DFT results

| formula | system | theory | remark | log10 of the uptake rate on TiN(100) over that on HfO2 at 150 °C | log10 of the uptake rate on TiN(100) over that on HfO2 at 250 °C | log10 of the uptake rate on TiN(100) over that on HfO2 at 350 °C |
|---|---|---|---|---|---|---|
| bare TiN(100) versus amorphous HfO2 with 6.7 OH per nm² | initial uptake of tetrakis(dimethylamido)hafnium after the inhibitor butanal (100 Pa; a full layer wherever it stays), precursor at 10 Pa | transition-state theory on r2SCAN+rVV10 (no better than guessing on published processes) | this method missed its lab check on sticking probabilities; first steps on ideal surfaces, not a film's selectivity; one patch of a glass that a learned potential made; this approach missed its lab check on selectivity; uptake on HfO2 is rough; uptake on TiN(100) may be too low | -44.4 | -38.1 | -33.8 |